Computed values

* BiSb3Te6 in No. 8, Sb interstitial: r2SCAN+rVV10 with HSE06 band edges (remark: further charges may be stable) transition level above valence band (+3/0) 0.46 eV, transition level below conduction band (+3/0) 0.06 eV